Calculated properties

Formula, Space group, Functional, Result
Sr3CoTaO7, Fmm2, r2SCAN+U, effective electron mass in the b direction 0.30 m_e; electron mass parallel to the a-axis 0.31 m_e
MgMn4O8, No. 166, r2SCAN+U, ab-plane effective electron mass 1.3 m_e; electron effective mass along [001] 2.4 m_e
Lu3TaO7, No. 2, r2SCAN, electron effective mass at 8° from [011] 1.1 m_e; electron effective mass at 17° from [01−1] 2.5 m_e
CaNb2O(P4O13)(P2O7), No. 12, r2SCAN, effective electron mass in the b direction 0.56 m_e
Hf2N2Se, No. 164, r2SCAN, ab-plane effective electron mass 0.36 m_e; electron effective mass along [001] 0.71 m_e
Cu2ZnSiSeS3, No. 8, r2SCAN, effective electron mass in the b direction 0.21 m_e; electron effective mass in a direction tilted 2 degrees from the a axis 0.22 m_e; electron effective mass at 2° from the normal to the ab plane 0.28 m_e
Ba2MgAs2, No. 14, r2SCAN+rVV10, electron effective mass at 2° from [10−1] 0.53 m_e; electron effective mass at 13° from [101] 1.9 m_e; effective electron mass in the b direction 3.2 m_e
CdSeO4, No. 31, r2SCAN, electron mass parallel to the a-axis 0.36 m_e; electron effective mass along [001] 0.36 m_e; effective electron mass in the b direction 0.37 m_e
Ti2NiPdSn2, No. 6, r2SCAN, electron effective mass at 16° from the normal to the bc plane 0.70 m_e; effective electron mass in the b direction 1.1 m_e; effective mass mn* for electrons 16° away from the c axis 1.2 m_e
Rb2Ge4O7, P-3m1, r2SCAN, ab-plane effective electron mass 0.72 m_e; electron effective mass along [001] 1.2 m_e
Nd(SeO3)Cl, No. 62, r2SCAN, effective electron mass in the b direction 1.6 m_e; electron effective mass along [001] 3.9 m_e; electron mass parallel to the a-axis 4.2 m_e
Li4TiMoO6, No. 5, r2SCAN+U, electron effective mass at 5° from [101] 1.8 m_e; effective electron mass in the b direction 2.5 m_e; electron effective mass at 6° from [10−1] 6.9 m_e
C14H8N6O4Pb, No. 18, r2SCAN+rVV10, electron effective mass along [001] 2.3 m_e; electron mass parallel to the a-axis 16 m_e; effective electron mass in the b direction 18 m_e
PmAcS3, Pnma, r2SCAN+rVV10, effective electron mass in the b direction 0.41 m_e; electron effective mass along [001] 0.46 m_e; electron mass parallel to the a-axis 0.46 m_e
AlOCl, Pca21, r2SCAN+rVV10, electron effective mass along [001] 0.44 m_e; electron mass parallel to the a-axis 0.48 m_e; effective electron mass in the b direction 0.62 m_e
Ac2NiOsO8, No. 2, r2SCAN+U, electron effective mass in a direction tilted 5 degrees from the a axis 0.77 m_e; electron effective mass at 10° from [01−1] 2.9 m_e; electron effective mass at 24° from the b axis 5.3 m_e
Ag2In2SiSe6, No. 9, r2SCAN+rVV10, electron effective mass at 3° from [10−1] 0.16 m_e; electron effective mass at 3° from [101] 0.18 m_e; effective electron mass in the b direction 0.19 m_e
KCeMo2O8, No. 164, r2SCAN+U, ab-plane effective electron mass 2.0 m_e; electron effective mass along [001] 30 m_e
C14H14BrNO2, Cc, r2SCAN+rVV10, electron effective mass in a direction tilted 10 degrees from the a axis 2.7 m_e; electron effective mass at 10° from the normal to the ab plane 11 m_e; effective electron mass in the b direction 40 m_e
K2Pu3O8(TeO3)2, No. 2, r2SCAN, electron effective mass in a direction tilted 2 degrees from the a axis 9.6 m_e; electron effective mass at 15° from [011] 31 m_e
C17H13BF2N2O, No. 2, r2SCAN+rVV10, electron effective mass in a direction tilted 9 degrees from the a axis 20 m_e; electron effective mass at 17° from [1−1−1] 24 m_e
Tl2WOCl5, I4mm, r2SCAN+U+rVV10, ab-plane effective electron mass 4.0 m_e; electron effective mass along [001] 2.4 m_e
CsSbSe2, P21/c, r2SCAN+rVV10, effective mass mn* for electrons 2° away from the c axis 0.21 m_e; effective electron mass in the b direction 0.61 m_e; electron effective mass at 2° from the normal to the bc plane 4.6 m_e
Li2B2S7, C2/c, r2SCAN, electron effective mass at 10° from the normal to the bc plane 0.37 m_e; effective mass mn* for electrons 10° away from the c axis 1.7 m_e; effective electron mass in the b direction 5.4 m_e
La2Te2S, No. 72, r2SCAN+rVV10, effective electron mass in the b direction 0.32 m_e; electron effective mass along [001] 0.36 m_e; electron mass parallel to the a-axis 1.0 m_e
Sr2BiI, R-3m, r2SCAN+rVV10, ab-plane effective electron mass 0.39 m_e; electron effective mass along [001] 0.38 m_e
KSmS2, No. 166, r2SCAN+rVV10, ab-plane effective electron mass 0.50 m_e; electron effective mass along [001] 0.72 m_e
SrNbO2N, No. 99, r2SCAN, ab-plane effective electron mass 0.42 m_e; electron effective mass along [001] 11 m_e
SrYAlS4, No. 11, r2SCAN, electron effective mass at 10° from [10−1] 0.45 m_e; effective electron mass in the b direction 0.64 m_e; electron effective mass at 22° from the normal to the bc plane 0.71 m_e
Y2CdF8, C2/m, r2SCAN, effective electron mass in the b direction 0.65 m_e; effective mass mn* for electrons 7° away from the c axis 0.84 m_e; electron effective mass at 7° from the normal to the bc plane 1.1 m_e
Ba2MnS3, No. 63, r2SCAN+rVV10, electron mass parallel to the a-axis 0.44 m_e; effective electron mass in the b direction 0.72 m_e; electron effective mass along [001] 0.79 m_e
Ag2CdSiSe4, No. 121, r2SCAN+rVV10, ab-plane effective electron mass 0.12 m_e; electron effective mass along [001] 0.16 m_e